Calculated properties

crystal & symmetry & method & result & lab value \\
\hline
Ni8Ge7Si & Pm & DFT (r2SCAN) & theoretical density 7.96 g/cm3; energy above the convex hull of competing phases 11 meV/atom; cohesive energy E_c 4.60 eV/atom; density of states at the Fermi level 0.27 per eV per atom & - \\
BN & F-43m, no. 216 & r²SCAN+rVV10 & theoretical density 3.51 g/cm3; cohesive energy E_c 6.94 eV/atom & density = 3.48 g/cm³ (cubic, theoretical full density), cohesive energy = 6.7 eV per atom (zincblende) \\